amorphous In-Ga oxide (In:Ga = 1:1), O atom (bonded to 2 In and 1 Ga at 1.86 to 2.16 Å), defect-free, quenched sample 6 by DFT-r2SCAN (remark: such values missed their lab check; a learned potential made the glass) → quadrupole coupling C_Q of ¹⁷O -3.09 MHz, field-gradient asymmetry η 0.84
molybdenum at the coincidence interface of rhodium (111) with silicon-terminated 3C-SiC(111), one solute per 0.75 nm² of interface, lattice-matched at 4:3 surface cells with a 30° twist, mismatch strain of 0.7% and 0.7% taken up by SiC by DFT-r2SCAN (remark: not checked against measurements; an idealized interface, with no sites tried inside the SiC; the conductor would break within itself first; includes a transfer of charge that parted faces wouldn't have) → free-surface segregation energy from a substitutional site in bulk Rh (negative if bound) (solute on the SiC fracture surface) 2.29 eV
monoclinic hafnium(IV) oxide (space group P21/c), complex formed by F substituting for O and Sc substituting for Hf, charge -1, spin 1/2, on the O site with 3 Hf at a mean 2.08 Å, about C1 symmetry, nucleus: Hf with 7 O at 2.07 to 2.24 Å, 3.22 Å from the atom with the most spin by DFT-HSE06 (remark: hardly checked against measurements for such a metal; the orbital term is left out, and may be large; the isotropic part lacks core polarization) → isotropic ¹⁷⁷Hf hyperfine coupling a -18.6 MHz, axial ¹⁷⁷Hf hyperfine coupling b (A∥ = a + 2b) 5.70 MHz
amorphous indium-zinc oxide (1:2 In:Zn), In atom (with a share of the trapped electrons; neighbours O at 2.11, 2.25 and 2.30 Å; nearest metal Zn at 2.88 Å; 2.44 Å from the defect) at interstitial H (charge -1; as a hydroxyl; nearest metals Zn at 2.3 Å, In at 2.4 Å, Zn at 2.5 Å, Zn at 2.6 Å and In at 3.1 Å) by DFT-r2SCAN (remark: not checked against measurements; a learned potential made the glass; it may ionize in a larger cell; metals trap two of the electrons, and in HSE06 such forms are almost never as stable as charge +1; includes a lasting rearrangement of the glass; without the cell's charged background, about 0.2 eV higher per unit of positive charge; with the core hole its sign may differ) → initial-state In 1s binding-energy shift (relative to its element's mean in the defect-free film) 0.37 eV, initial-state In 1s binding-energy shift (relative to the same atom without the defect) 0.21 eV
rutile GeO2, clean (110) surface, ordered monolayer of the amine C18H39N (R-NH2 → RNH2*, R = octadecyl), Γ = 3.74 molecules nm⁻², 2/cell by optB88-vdW on rev-vdW-DF2 geometries (remark: this kind of calculation missed its lab check; sensitive to the slab's thickness; such changes were mostly too negative) → change in work function on coating (the step in the vacuum level, with no band bending) -3.25 eV
hydrolysis of the silicon-oxygen (Si-O) bond of the SiO2 model cluster Si(OSiH3)3-OH in water, promoted by NH4⁺, 3 additional explicit H₂O, etchant at 1 mol L⁻¹, associative reaction path by LC-ωPBE-D3(BJ)/SMD//B3LYP-D4 (remark: this method missed its lab check) → Gibbs energy of the reactant complex relative to the separated reactants (25 °C) 27.9 kJ/mol, Gibbs energy of the first transition state relative to the separated reactants (Si-O forms and 2 H transfers, 25 °C) 88.4 kJ/mol, Gibbs energy of the intermediate relative to the separated reactants (adduct, 25 °C) 87.6 kJ/mol, Gibbs energy of the product complex relative to the separated reactants (25 °C) 26.6 kJ/mol
2H-aluminium nitride, complex formed by Si substituting for Al and Y substituting for Al, charge 0, spin 1/2, about C1 symmetry, nucleus: Si with 4 N at 1.76 to 1.87 Å, part of the defect and with the most spin by r2SCAN on HSE06 geometries (remark: the isotropic part lacks core polarization) → isotropic ²⁹Si hyperfine coupling a -101 MHz, axial ²⁹Si hyperfine coupling b (A∥ = a + 2b) -19.5 MHz
tetragonal Ta4N5 (space group I4/m), Ti impurity, chemical potentials bounded by the elemental phases or spontaneous vacancy formation, competing compounds not considered by PBEsol on r2SCAN geometries (remark: not checked against measurements) → equilibrium activation energy of diffusion as an interstitial, from its most stable site (Ta-rich) 5.43 eV, equilibrium activation energy of diffusion as an interstitial, from its most stable site (N-rich) 8.06 eV
monoclinic BiSbTe3 (space group P2/m), Mn substituting for Sb, chemically ordered alloy by r2SCAN+rVV10 with HSE06 band edges (remark: a further charge may be stable; this method missed its lab check) → highest stable charge 0.00 e, lowest stable charge -1 e
hexagonal elemental ruthenium (space group P63/mmc), F-H complex (off-center substitutional F at the Ru site, interstitial H), 96-site supercell, F–H distance 2.04 Å, no shared host neighbors, F coordinated by 4 Ru and H by 3 Ru by DFT-r2SCAN → shortest H-Ru distance 1.81 Å
HCO adsorbed on Ir(111) precovered with 2.5 Me-amd per nm², 1.61 nm² cell, Me-amd: N,N'-dimethylacetamidinate by rev-vdW-DF2 (remark: this method missed its lab check on clean surfaces) → formation energy (against CH4(g), H2O(g) and H2(g)) 1.15 eV
S grain boundary diffusion along the Σ9 (221)[1-10] symmetric tilt boundary in fcc Rh by RPBE (remark: the same calculation in r2SCAN missed its lab check) → segregation energy from its most stable site in bulk Rh (negative if bound) -1.48 eV
splitting of adsorbed SiClI3 into adsorbed SiClI2 and one iodine adatom on the silicon-terminated (210) face of HfSi (axis lengths b < c < a) by optB88-vdW//rev-vdW-DF2 (remark: the same calculation in rev-vdW-DF2 missed its lab check; it probably has a faster way to split) → energy of the transition state relative to the gas-phase reactant -3.12 eV
a-HfO2/1L-WS2 heterostructure, Hf atom (bonded to 6 O at 1.93 to 2.41 Å; 2.5 Å from the defect's centre; 6.1 Å into the amorphous HfO2 from the interface) at an O vacancy (charge +2; 4.2 Å into the amorphous HfO2 from the interface) in a stack by HSE06 on HSE06+D3(BJ) geometries (remark: one small model of the interface) → intrinsic-atomic-orbital (IAO) charge of Hf (ground state) 1.54 e
sublimation 1/2 In2(C7H16NO2)2(Me)4(s) → InC9H22NO2(g) (C7H16NO2 has SMILES COCCNCC(C)(C)[O-]), molecular crystal, SG P-1, 2 f.u./primitive cell, hypothetical packing modeled on the Al analog by r2SCAN-D4//rev-vdW-DF2 (remark: the same calculation in rev-vdW-DF2 missed its lab check on differences between like compounds) → static sublimation energy (no vibrations) 138.4 kJ/mol, sublimation enthalpy at 298 K (estimated as the static energy minus 2RT) 133.5 kJ/mol
reaction Ru(C6H6)(chd)* → Ru(C6H6)* + chd* on Al-terminated RuAl(100) precovered with 1.2 chd per nm², 1.61 nm² cell, chd: 1,3-cyclohexadiene by r2SCAN+rVV10//rev-vdW-DF2 (remark: the same calculation in rev-vdW-DF2 missed its lab check on clean surfaces' barriers; no saddle, and the path may rise further) → energy of the proposed path's top above the adsorbed reactant 3.64 eV, energy of the proposed path's top relative to the gas-phase reactant 2.80 eV
reaction Al(hfac)(CH3)* → Al(hfac)* + CH3* on Al/Cu-terminated θ-CuAl2(101), hfac: hexafluoroacetylacetonate by rev-vdW-DF2 → Al-C distance in the transition state (breaking bond) 2.70 Å, magnitude of the transition state's imaginary frequency (rigid slab) 95 cm-1, net Bader charge on the adsorbate in the transition state -1.19 e, zero-point correction to the forward barrier -0.03 eV
Cl* on F-precovered, Si-terminated tetragonal MoSi2(112) (16.9 F/nm²), 1.24 nm² of surface per periodic cell by RPBE//rev-vdW-DF2 (remark: the same calculation in rev-vdW-DF2 missed its lab check on clean surfaces; the surface itself rearranges; the layer rearranges into a higher form than its reference, and a lower one may exist; the layer has a lower arrangement that the search missed; may include a further rebuilding of the surface) → adsorption energy (negative if bound) -1.60 eV, change in adsorption energy from the clean surface (positive if weaker) 1.85 eV
reaction Ru(PF3)2* → Ru(PF3)* + PF3* on Ru/Si-terminated CsCl-type RuSi(110) precovered with 6.2 P per nm², 0.97 nm² of surface per periodic cell by optB88-vdW//rev-vdW-DF2 (remark: the same calculation in rev-vdW-DF2 missed its lab check on clean surfaces' barriers; the surface itself rearranges; the layer rearranges into a higher form than its reference, and a lower one may exist) → activation barrier from the adsorbed reactant 1.16 eV, reverse activation barrier from the separately adsorbed products 0.90 eV
3C-SiC (F-43m) with Be on 3.12% of the C sites (1.5×10²¹ cm⁻³), periodic array of neutral dopants, at the undoped r2SCAN lattice, site symmetry -42m, no spin-orbit coupling by HSE06 on r2SCAN geometries (remark: not checked against measurements; another form is close in energy, and other methods may prefer it; the valence band edge is ill-defined) → calculated mean energy of the lowest majority-spin impurity band in the gap (above the valence band edge) 0.17 eV, calculated bottom of the lowest majority-spin impurity band in the gap (above the valence band edge) 0.10 eV, calculated top of the lowest majority-spin impurity band in the gap (above the valence band edge) 0.75 eV, filling of the lowest majority-spin impurity band in the gap 100 %, share on Be of the lowest majority-spin impurity band in the gap 27 %, share on Be's neighbors of the lowest majority-spin impurity band in the gap 29 %
amorphous InGaZnO4 slab bearing 6.9 OH per square nanometer of surface, band of the O-H stretch of OH bonded to Ga (one mode per cell) at the reacting site before the step O-H* + O-Si(SiCl3)Cl2* → (O)2Si(SiCl3)Cl* + HCl (earlier: Si2Cl6 binds at O-H and loses Cl as HCl; SiCl3 = trichlorosilyl), cell covering 1.2 square nanometres by DFT-PBEsol (remark: not checked against measurements; one small patch, and a learned potential made the glass) → infrared intensity (per cell, field normal to the surface) 5.4 km/mol
orthorhombic (Pca2_1) ZrO2(001) ferroelectric capacitor with Ir(110) electrodes at zero bias, 8 cation planes thick, fcc Ir strained to fit the film, abrupt single-domain model, polarization counted from cubic fluorite, polarized from bottom to top, with one O moved from the film's outermost layer into the electrode at the bottom interface, one per 80 Å², neutral cell, planes counted from the interface that the polarization points away from by r2SCAN+rVV10 (remark: not checked against measurements) → out-of-plane polar cation-anion offset in cation plane 2 0.30 Å, out-of-plane polar cation-anion offset in cation plane 3 0.31 Å, out-of-plane polar cation-anion offset in cation plane 4 0.31 Å, out-of-plane polar cation-anion offset in cation plane 5 0.32 Å, out-of-plane polar cation-anion offset in cation plane 6 0.33 Å, out-of-plane polar cation-anion offset in cation plane 7 0.34 Å
non-crystalline In–Ga–Zn oxide with [In]:[Ga]:[Zn] = 2:3:1, H atom (neighbours Ga at 1.62 Å (which has 3 O), In at 2.25 Å (5 O); nearest O at 2.54 and 2.78 Å) at an O vacancy holding one H (charge +1; as H on metal; the missing O was bonded to 1 In and 2 Ga; nearest metals Ga at 1.8 Å, In at 2.2 Å, Ga at 2.5 Å, Ga at 3.4 Å and Ga at 3.8 Å) by DFT-r2SCAN (remark: such values missed their lab check, which had only other elements; a learned potential made the glass) → quadrupole coupling C_Q of ²H 0.069 MHz, field-gradient asymmetry η 0.19
cubic trimolybdenum silicide (space group Pm-3n), Mn substituting for Mo, chemical potentials bounded by the elemental phases or spontaneous vacancy formation, competing compounds not considered by optB86b-vdW on r2SCAN geometries (remark: not checked against measurements) → solution energy (Mo-rich, Mn from bulk Mn) 0.50 eV, solution energy (Si-rich, Mn from bulk Mn) 0.09 eV